First-principles data

Compound  Space group  System  Theory  Shortest He-Al interatomic distance [Å]  Shortest He-Rh interatomic distance [Å]  He offset from the nearest ideal Al position [Å]  He hop length [Å]
cubic rhodium aluminide  Pm-3m  migration of the He interstitial, at the highest saddle for diffusion in three dimensions, He next to 2 Al and 2 Rh  r2SCAN  1.89  1.97  1.63  1.50